Calculated properties

PET-OMat-S (machine-learned potential) predicts that BaGe$_2$LaSi$_2$ (P$\bar{3}$m1, trigonal) has a minimum optical phonon frequency ω$_{min}$ at the Γ point (imaginary modes negative) of 73.25 cm-1. GGA-PBEsol gives NaPSr (P$\bar{6}$2m, hexagonal) a density of 3.162 g/cm³, a mean nearest-neighbour (NN) spacing of 2.990 Å, a unit-cell parameter a of 7.607 Å, a c of 4.451 Å and an average of the 15 shortest interatomic distances from the Sr site of 3.519 Å.